Crystal	Space group	Method	Result
Na5Al2	R-3m	SevenNet-0 (machine-learned potential)	shear modulus (Hill average) 5.73 GPa; Young's modulus (Hill average) 15.22 GPa; elastic constant C11 27.21 GPa; elastic constant C12 11.72 GPa; elastic constant C13 6.18 GPa; elastic constant C33 30.02 GPa
Be1 Cl3 Cs1	C2/m, #12	PBEsol	shear modulus (Hill average) 5.07 GPa; Young's modulus (Hill average) 13.18 GPa; Poisson's ratio (Hill average) 0.301; longitudinal speed of sound in a polycrystal 2.461 km/s; transverse speed of sound in a polycrystal 1.313 km/s; elastic Debye temperature 143.7 K
Nb2MoAlC2	P63mc	PET-OMAD-S (machine-learned potential)	shear modulus (Hill average) 116.8 GPa; Young's modulus (Hill average) 292.4 GPa; elastic constant C11 325.2 GPa; elastic constant C12 115.8 GPa; elastic constant C13 138.7 GPa; elastic constant C33 328.8 GPa
Hg2 Se3 Te1 Zn2	P$\bar{4}$m2, #115	Stillinger-Weber (force field)	shear modulus (Hill average) 19.35 GPa; Young's modulus (Hill average) 52.07 GPa; elastic constant C11 85.68 GPa; elastic constant C12 38.14 GPa; elastic constant C13 45.35 GPa; elastic constant C33 75.74 GPa